Simulation summary

1. ordered Sn₀.₃₇₅Si₀.₆₂₅ (space group No. 6): GFN1-xTB (tight binding) bulk elastic modulus 74 GPa
2. PbSi₇ (space group No. 121): PET-MAD-S 1.6 (machine-learned potential) bulk elastic modulus 76 GPa